Calculated properties

RPBE//rev-vdW-DF2 gives CH3CH2I* → CH3CHI* + H* on Ru(0001) with 1.3 2,4-dimethylpentadienyl ligands per nm² preadsorbed (1.59 nm² cell, dmpd: 2,4-dimethylpentadienyl) (remark: only an estimate, as no saddle converged; the clean surface's cell may differ in width; the clean surface's value is doubtful; further bonds break past the saddle) an energy of the transition state less that on the clean surface, both relative to the gas of 0.93 eV.